First-principles data

At the TASK level, In5P2As2Sb (No. 160) shows a computed band gap E_g of 0.00 eV.

According to WC, SiSn (No. 187) ((0001) plane strained biaxially by -2%) has a computed band gap E_g of 0.00 eV.

According to HSE, Nb4Ir (No. 87) has a computed band gap E_g of 0.00 eV.

Measurements on unstrained HfO2 (phase not stated) find a band gap of 5.8 eV (approximate). According to MS-B86bl, t-HfO2 (+3.6% shear deformation between [001] and [110]) has a computed band gap E_g of 5.01 eV.

At the r²SCAN level, SrTaIr (No. 129) shows a computed band gap E_g of 0.00 eV.

According to HISS, CaMgAl (No. 74) has a computed band gap E_g of 0.00 eV.

According to HSE, LaYGaZn (No. 216) (keeping the LaYGaAl lattice) has a computed band gap E_g of 0.00 eV.

At the GGA-PBEsol level, Ca4ZnAl (No. 123) shows a computed band gap E_g of 0.00 eV.